Calculated properties

When the gas-phase ligand-exchange reaction RhHF5 + BH3 → RhH2F4 + BH2F is calculated with ωB97X-D3(BJ), the B-F distance (new bond in the second product) is 1.32 Å, the B-F Mayer bond order (new bond in the second product) is 1.21 and the Hirshfeld charge on the B in the second product is 0.26 e.
When the transition state of the gas-phase ligand exchange ReF6 + BH3 → ReHF5 + BH2F (doublet path, step 2 of 2) is calculated with ωB97X-D3(BJ), the B-F distance (bond that the reaction forms) is 1.37 Å and the B-F Mayer bond order (bond that the reaction forms) is 0.97.
We ran ωB97X-D3(BJ) on the transition state of the gas-phase ligand exchange SiH2F2 + BH3 → SiH3F + BH2F (singlet path) and found that its B-F distance (forming bond) is 1.58 Å and its B-F Mayer bond order (forming bond) is 0.55.